Formula; Space group; Case; Method; Remark; Result
CoSi2; Fm-3m; randomly placed Ge atoms on Si sites, 12.1 per 100 lattice sites, or 18% of the Si sites; PBEsol; -; "root-mean-square displacement of atoms from their ideal lattice positions 0.04 angstrom; largest principal strain against the perfect crystal at equal volume (in any cell, uncertain by up to 2 points) 0.4 %"
aluminum; No. 225; randomly located oxygen interstitial defects (O_i), N_defects/N_sites = 2.9/100; PBEsol; -; "root-mean-square displacement of atoms from their ideal lattice positions 0.06 angstrom; largest principal strain against the perfect crystal at equal volume (in any cell, uncertain by up to 2 points) 0.5 %; average interstitial–Al coordination number 4"
molybdenum; No. 229; randomly located boron interstitial defects (B_i), N_defects/N_sites = 6.0/100; PBEsol; -; "root-mean-square displacement of atoms from their ideal lattice positions 0.17 angstrom; largest principal strain against the perfect crystal at equal volume (in any cell, uncertain by up to 2 points) 0.5 %; average interstitial–Mo coordination number 6"
hafnium monosilicide; No. 62; randomly distributed Hf_Si substitutional defects, 6.2 defects per 100 lattice sites, i.e. 12% of the Si sublattice; PBEsol; -; "root-mean-square displacement of atoms from their ideal lattice positions 0.20 angstrom; largest principal strain against the perfect crystal at equal volume (in any cell, uncertain by up to 2 points) 2.7 %"
TaN; Fm-3m; randomly placed Al atoms on Ta sites, 12.0 per 100 lattice sites, or 24% of the Ta sites; PBEsol; "the perfect host distorts too; part may come from the host's own distortion"; "root-mean-square displacement of atoms from their ideal lattice positions 0.16 angstrom; largest principal strain against the perfect crystal at equal volume (in any cell, uncertain by up to 2 points) 1.1 %"
palladium silicide; No. 189; randomly distributed Pd vacancies, 3.2 defects per 100 lattice sites, i.e. 5% of the Pd sublattice; PBEsol; part may come from the host's own distortion; "root-mean-square displacement of atoms from their ideal lattice positions 0.09 angstrom; largest principal strain against the perfect crystal at equal volume (in any cell, uncertain by up to 2 points) 2.8 %"
titanium; No. 194; randomly located nitrogen interstitial defects (N_i), N_defects/N_sites = 3.1/100; PBEsol; -; "root-mean-square displacement of atoms from their ideal lattice positions 0.02 angstrom; largest principal strain against the perfect crystal at equal volume (in any cell, uncertain by up to 2 points) 0.3 %; average interstitial–Ti coordination number 6"
W2N; I41/amd; randomly placed H atoms on N sites, 3.1 per 100 lattice sites, or 9% of the N sites; PBEsol; -; "root-mean-square displacement of atoms from their ideal lattice positions 0.06 angstrom; largest principal strain against the perfect crystal at equal volume (in any cell, uncertain by up to 2 points) 1.3 %"